PBE predicts that orthorhombic KEuI3 in Cmcm, orthorhombic has a max. atomic moment of 6.91 Bohr magnetons, a magnetization of 0.37 T and an energy advantage of parallel spin alignment over the best alternative arrangement of 0.0 meV per magnetic atom.
PBE gives rhombohedral RbPt2Se3 in R-3m, rhombohedral an atomic volume of 28.3 Å³/atom.
r2SCAN predicts that Li6Ir2Sn in P6/mmm has a net magnetic moment μ of 0.00 μB per atom.
r2SCAN gives tetragonal Li5LuS4 in P-42m, tetragonal a ΔEf of -1.62 eV atom⁻¹.
r2SCAN predicts that orthorhombic Ca13Pt2Cd2 in Immm, orthorhombic has a net magnetic moment μ of 0.00 μB per atom.
r²SCAN+rVV10 gives Ge5As2Te8 in P-3m1 an atomic volume of 26.8 Å³/atom.
r²SCAN+rVV10 gives tetragonal Mg3MnTe4 in P-4m2, tetragonal a calculated Eg (direct) of 2.61 eV.
HSE06 predicts that tetragonal MgSiF6 in I4/m, tetragonal has a calculated Eg (direct) of 10.01 eV, a density of 2.84 g cm⁻³ and a formation energy with respect to competing phases of -40 meV atom⁻¹.
r2SCAN gives ZrNiP in P63/mmc (wavelength: 633, thickness: 10) a plasma energy (minimum over polarisation directions) of 3.93 eV, a reflectance at 633 nm of 44 %, a localized surface plasmon resonance quality factor −ε1/ε2 at 633 nm of 0.00, a lightness L* of 71, an a* of 0.00 and a colour coordinate b* of 3.
Measurements on LiGaO2 (orthorhombic, class 2mm, Pna21) find a density of 4.19 g/cm³. PBEsol predicts that tetragonal LiGaO2 in P41212, tetragonal has a density of 4.03 g cm⁻³.
HSE06 predicts that monoclinic LuO(IO3) in P21, monoclinic has a calculated Eg (direct) of 4.21 eV, a density of 7.00 g cm⁻³ and a formation energy with respect to competing phases of 36 meV atom⁻¹.
PBE predicts that rhombohedral RbMoN2 in R-3m, rhombohedral (NSP calculation) has a shear modulus of 72 GPa and an E of 176 GPa.